First-principles data

Calculations on PtCu2 (space group I4_1/amd) with r2SCAN yield a unit-cell parameter a of 3.709 Å, a length of lattice vector c of 22.40 Å, a ρ_calc of 13.89 g/cm^3, a nearest-neighbor distance averaged over all atoms of 2.588 Å and a closest atom–atom distance of 2.581 Å. With r2SCAN+D3(BJ), we obtain for F(Cl) in Zr2Br3Cl3 (space group P-62m) (1/9 substitution) a unit-cell parameter a of 6.653 Å, a length of lattice vector c of 6.105 Å, an average of the 2 shortest interatomic distances from the doping site of 2.143 Å and a change in average atomic volume of 0.206 %. Calculations on Mn(Li) in LiCu3TiTe4 (space group P-43m) (1/4 substitution) with r2SCAN (remark: doubtful: the run may have ended in a false, metastable or unconverged electronic or spin state) yield a unit-cell parameter a of 6.086 Å, an average of the 4 shortest interatomic distances from the doping site of 2.656 Å and a change in average atomic volume of -0.015 %. Calculations on Cd3HgZn3S7 (space group R3m) with r2SCAN yield a unit-cell parameter a of 3.994 Å and a length of lattice vector c of 69.58 Å. With r2SCAN, we obtain for TaNbCN (space group P3m1) a unit-cell parameter a of 2.999 Å and a length of lattice vector c of 5.731 Å. With r2SCAN, we obtain for Zr(Y) in YFeSi (space group P4/nmm) (1/8 substitution) a unit-cell parameter a of 4.016 Å, a length of lattice vector c of 6.437 Å, an average of the 10 shortest interatomic distances from the doping site of 2.873 Å and a change in average atomic volume of -1.399 %. Calculations on CuZrI6 (space group C2) with r2SCAN+D3(BJ) yield a unit-cell parameter a of 7.198 Å, a lattice parameter b of 12.80 Å and a length of lattice vector c of 6.911 Å. Calculations on Ga substituting for Sn in Ca2SnO4 (space group Imma) (1 in 4) with r2SCAN yield a unit-cell parameter a of 6.432 Å, a lattice parameter b of 6.609 Å, a length of lattice vector c of 9.488 Å, an average of the 6 shortest interatomic distances from the doping site of 2.064 Å and a change in average atomic volume of -1.558 %. With HSE06, we obtain for Te(Se) (site 3 of 6) in LiGeSe2 (space group P-1) (1/24 substitution) a unit-cell parameter a of 6.943 Å, a lattice parameter b of 8.786 Å, a length of lattice vector c of 10.79 Å, an average distance from the impurity site to its closest neighbour of 2.504 Å and a change in average atomic volume of 1.212 %. With PBEsol, we obtain for Sb substituting for Sn in Ba2Ir2SnSi (space group P4mm) (1 in 4) a unit-cell parameter a of 4.215 Å, a length of lattice vector c of 9.594 Å, an average of the 4 shortest interatomic distances from the doping site of 2.615 Å and a change in average atomic volume of 7.273 %. Calculations on B(N) in Hf2InN (space group R-3m) (1/7 substitution) with r2SCAN yield a unit-cell parameter a of 3.248 Å, a length of lattice vector c of 22.32 Å, an average of the 6 shortest interatomic distances from the doping site of 2.290 Å and a change in average atomic volume of 1.409 %. With r2SCAN, we obtain for Pt2B (space group P63/mmc) a unit-cell parameter a of 2.928 Å and a length of lattice vector c of 10.34 Å.